First-principles data

r2SCAN+rVV10//rev-vdW-DF2 run on dissociation of adsorbed BH3 to adsorbed BH2 and H on Rh(111) with 1.3 preadsorbed acetylacetonate ligands per nm², 1.57 nm² cell, acac: acetylacetonate (remark: the same calculation in rev-vdW-DF2 missed its lab check on clean surfaces' barriers; any barrier to entering the layer is left out; the slab's lower magnetic state isn't used) finished: E_TS relative to the gas-phase reactant = -2.91 eV
one-shot HSE06 on r2SCAN+rVV10 orbitals and geometries run on a free-standing (001) film of 6 cation layers cut from non-polar orthorhombic (Pbcn) Hf0.5Zr0.5O2, indexed on a 5.0 × 5.7 × 5.2 Å cell, Hf and Zr in alternate planes, with 2 H2O taken up on each face per 28 Å² cell (remark: the same calculation in r2SCAN+rVV10 missed its lab check) finished: surface energy γ (mean of both faces, relative to the crystal and free H2O at 0 K) = -0.14 J/m^2, energy of adsorption on the initially bare film, per H2O (negative when energetically favoured) = -1.514 eV
r2SCAN+rVV10 run on α-cristobalite SiO2(101) surface with a coverage of 4.9 F/nm², etch step (*O)2SiF2 + CHF3(g) → (*O)SiF3 + *OCHF2 (CHF3 breaking the Si-O back bond; once the site has reacted with 1 HF), 1.63 nm² slab model (remark: charges from the smooth valence density) finished: overall Bader (AIM) charge on the atoms of gas-phase origin at the TS geometry = -0.05 e, Bader charge summed over all atoms from the incoming gas in the adsorbed-product configuration = -0.25 e
rev-vdW-DF2//r2SCAN+rVV10 run on clean (110) surface of tungsten, reaction HfCp(OMe)3 → C8H13HfO3* + H* (by C-H scission; HfCp(OMe)3 = (cyclopentadienyl)trimethoxohafnium) at a full inhibitor layer of bis(dimethylamino)dimethylsilane (bound by SiMe2(NMe2)2 → SiC4H12N* + C2H6N*; 1.3 per nm²), slab cell with a surface area of 1.48 nm² (remark: not checked against measurements) finished: TS energy relative to separated reactants = 0.92 eV, activation barrier from the adsorbed state = 1.45 eV, change in transition-state energy on inhibition, inhibited minus uninhibited, most favourable site on each surface = 3.59 eV, reaction energy with the products still adsorbed, referenced to the separated reactants = 0.17 eV
HSE06 on r2SCAN geometries run on InGaZnO4 with an amorphous structure, O atom (bonded to 1 In, 1 Ga and 2 Zn; 3.27 Å from the defect) at interstitial H (charge -1; as a hydroxyl; nearest metals Zn at 2.2 Å, Zn at 2.4 Å, In at 2.8 Å, Ga at 2.9 Å and Zn at 3.1 Å) (remark: such values missed their lab check; a learned potential made the glass; metals trap two of the electrons, and in HSE06 such forms are almost never as stable as charge +1; includes a lasting rearrangement of the glass) finished: oxygen-17 quadrupolar coupling C_Q = 1.47 MHz
r2SCAN run on Pbcn-phase HfO2 with Ba substituting 6.25% of the cations, compensated by O vacancies at 3.12% of O sites, stress-free, Hf30Ba2O62 SQS supercell, one configuration (remark: not checked against measurements) finished: energy difference from the polar Pca2_1 phase, E − E(Pca2_1) = 35.9 meV per formula unit
HSE06 on r2SCAN geometries run on a-In-Zn-O (cation ratio In:Zn = 1:5), In atom (bonded to 7 O; to 6 O without the defect; 2.63 Å from the defect) at interstitial H (charge -1; as a hydroxyl; nearest metals Zn at 2.4 Å, Zn at 2.5 Å, Zn at 2.5 Å, Zn at 2.5 Å and Zn at 2.6 Å) (remark: such values missed their lab check, which had only other elements; a learned potential made the glass; it may ionize in a larger cell; metals trap two of the electrons, and in HSE06 such forms are almost never as stable as charge +1; the sign means little, as η is near 1) finished: ¹¹⁵In quadrupolar coupling constant C_Q = -124 MHz
ωB97M-V//r2SCAN+rVV10 run on noncrystalline Si3N4 having NH2 at 4.3 per nm² and NH at 4.3 per nm², plus the surface species produced by Mo(cht)(CO)3 → Mo(cht)(CO)2* + CO, reaction Mo(cht)(CO)2* + H2 → MoH(CO)2(cht·H)*, slab cell with a surface area of 1.16 nm² (remark: not checked against measurements; a lower path may exist; its edge-sharing tetrahedra may be unusually reactive; one patch of a glass that a learned potential made; the slab has a lower form) finished: activation barrier from the adsorbed state = 1.13 eV, TS energy relative to separated reactants = 1.04 eV
DD-PBE0 + transition-state theory with r2SCAN prefactors run on an O vacancy in amorphous In-Zn oxide (In:Zn = 2:1), 168-atom sample no. 6 (remark: a learned potential made the glass; not checked against measurements) finished: lg(D / cm² s⁻¹) at 100 °C for q = +2 = -13.7, lg(D / cm² s⁻¹) at 200 °C for q = +2 = -11.1, lg(D / cm² s⁻¹) at 300 °C for q = +2 = -9.4, lg(D / cm² s⁻¹) at 400 °C for q = +2 = -8.3
RPBE run on Mo (molybdenum) (Im-3m, No. 229), hop of a single Ge impurity into an adjacent Mo vacancy, d = 2.73 Å, Δ(x, y, z) = (0.5, 0.5, 0.5) in fractional coordinates (remark: not checked against measurements) finished: migration barrier = 0.25 eV
RPBE//rev-vdW-DF2 run on CH3N(CH2)CH2CHN(CH2)CH3 adsorbate on the Co/Si-terminated CoSi(100) facet (remark: the same calculation in rev-vdW-DF2 missed its lab check) finished: formation energy relative to CH4(g), NH3(g) and H2(g) = 8.53 eV
r2SCAN ΔSCF on r2SCAN+rVV10 geometries run on amorphous HfO2 with a surface OH density of 6.7 nm⁻², surface Hf atom (bonded to 6 O, and to As of the adsorbate; 3.3 Å below the adsorbate-free surface's top heavy atom) beside intact adsorbed AsH3, coverage = 0.84/nm2 (remark: its lab check passed, but had no case like this; one small patch, and a learned potential made the glass; its calibration, in a metal, may not carry over; less sure for a transition metal in a compound) finished: binding energy E_b of the hafnium 4f7/2 level with respect to the vacuum level of the surface without adsorbates (calibrated to one measured line) = 20.77 eV
rev-vdW-DF2 on r2SCAN+rVV10 geometries run on amorphous-phase ZrO2, one H2 molecule (remark: not checked against measurements; a learned potential made the glass; for the intact gas, which may also react with the glass; in some cells the gas reacts beyond the saddle, or a lower path may be missing) finished: overall permeation barrier along the optimal minimum-energy path (MEP) through the glass, referenced to the isolated gas species (5-cell median) = 2.02 eV, median diffusion activation energy E_D (5 cells, maximum along the most favourable pathway through the glass, measured from the most stable site) = 1.71 eV
HSE06 run on c-silicon, carbon–gold complex (C_Si–Au_Si), N↑ − N↓ equivalent to 1 μB at q = 0 and 2 μB at q = -1 (remark: the spin is unsure; such values missed their lab check) finished: reorganisation energy λ for q = 0, starting at the q = -1 equilibrium geometry = 0.11 eV, S_HR in charge state 0, from the geometry of charge state -1 = 5.4, effective phonon energy ħΩ in charge state 0, along the 0/-1 configuration coordinate = 20 meV, reorganisation energy λ for q = -1, starting at the q = 0 equilibrium geometry = 0.12 eV, S_HR in charge state -1, from the geometry of charge state 0 = 5.6, effective phonon energy ħΩ in charge state -1, along the 0/-1 configuration coordinate = 21 meV
B3LYP-D4/C-PCM run on transition state 1 in the aqueous-phase Si–O scission of the SiO2 model cluster Si(OH)2F-OSi(OH)3 by H3PO4, 3 further explicit waters, etchant at 1 mol/L, associative path; at this point: Si-O forms finished: d(Si–O) for the bond to the leaving group = 1.615 Å, imag. freq. (abs. value) = 162 cm-1, r(Si–O, forming) = 2.293 Å, angle θ between the incipient bond and the bond to the leaving group (LG) = 82 °
binary-encounter-Bethe (BEB) theory on Hartree-Fock orbitals with an ωB97M-V threshold run on gaseous Ta(NH2)3, name: triamidotantalum (remark: not checked against measurements; Hartree-Fock's electronic state may differ from DFT's) finished: electron collisional ionisation rate coefficient in a Maxwellian plasma with kT_e = 2 eV = 2.5e-15 m³/s, electron collisional ionisation rate coefficient in a Maxwellian plasma with kT_e = 3 eV = 9.6e-15 m³/s, electron collisional ionisation rate coefficient in a Maxwellian plasma with kT_e = 5 eV = 3.6e-14 m³/s, electron collisional ionisation rate coefficient in a Maxwellian plasma with kT_e = 10 eV = 1.3e-13 m³/s
r2SCAN run on wurtzite AlN with Zn on 4.17% of the cation sites and Si on 4.17% of the cation sites, stress-free, one quasi-random Al44Zn2Si2N48 cell, single domain (remark: not checked against measurements) finished: elastic stiffness C11 = 402 GPa, elastic stiffness C12 = 137 GPa, elastic stiffness C13 = 105 GPa, elastic stiffness C33 = 386 GPa, elastic stiffness C44 = 120 GPa
B2GP-PLYP-D3(BJ)//ωB97X-D3(BJ) run on the gas-phase dissociative electron attachment e⁻ + CuF(vtms) → CuF⁻ + SiMe3(vinyl), vtms: vinyltrimethylsilane (remark: not checked against measurements) finished: thermochemical reaction threshold ΔE(0 K) = 0.89 eV
r2SCAN+rVV10 run on amorphous Al2O3, reaction Al-O + H2S → Al-SH + H-O of one molecule with one Al-O bond, lowest found in a search over such bonds (remark: this method missed its lab check on reaction energies; a learned potential made the glass; the search is unsure in glasses with a metal; the attacked bond doesn't fully break) finished: reaction energy relative to the gas-phase molecule and the pristine glass (negative = exothermic) = 0.09 eV
LDA on r2SCAN geometries run on SiC (P63mc), prismatic stacking fault on (11-20), with a shift of 1/2[1-101] (remark: not checked against measurements) finished: planar fault energy = 1419 mJ/m²
r2SCAN-D4//PBE0-D3(BJ) run on gas-phase reaction SiCl3(NEt2) → SiHCl3 + EtN=CHMe (remark: not checked against measurements) finished: enthalpy of activation, ΔH‡, at T = 298 K for one step = 266.1 kJ mol⁻¹
PBEsol on r2SCAN geometries run on an extra Cu atom in hydrogenated amorphous silicon carbide (SiC:H) with 42% H, charge -1, Fermi level at mid-gap, mean over cells' lowest sites (remark: not checked against measurements; the glass is a bond-switching model) finished: formation energy in the Cu-rich limit (bulk Cu reference) = 1.71 eV, solution energy relative to an isolated Cu atom = -2.36 eV
B2GP-PLYP-D3(BJ)//ωB97X-D3(BJ) run on the gas-phase dissociative ionization e⁻ + Al(NCO)3 → Al(NCO)2⁺ + NCO + 2 e⁻ (remark: not checked against measurements) finished: thermochemical reaction threshold ΔE(0 K) = 12.99 eV
r2SCAN run on Ir (iridium) (Fm-3m, No. 225), Rh_Ir at the unstable stacking fault along the 1/6[11-2] slip path on (111) finished: Q_Bader(Rh), site nearest the fault plane = 0.12 e, nearest-neighbor distance of Rh on the site nearest the fault plane = 2.692 Å, net atomic charge of Rh from Bader analysis, far from the fault = 0.13 e, shortest interatomic distance to Rh at a site far from the fault = 2.72 Å, V_rel (far from the fault) = -0.5 Å^3